Calculated properties

crystal, case, method, remark, E_act (adsorbed reactants → TS) [eV]
α-cristobalite SiO2(101) with 4.9 × 10¹⁴ NH2 cm⁻², "etch step (*O)3Si(NH2) + HCl(g) → (*O)2SiCl(NH2) + *OH (HCl breaking the Si-O back bond), A_cell = 1.63 nm²", HSE06-D3(BJ)//r²SCAN+rVV10 with a CCSD(T) cluster correction, "r2SCAN+rVV10 missed its lab check on barriers; a higher saddle may lie on the way; a proton is already shared or passed in the adsorbed state; the surface is metastable, as it has a lower form", 1.84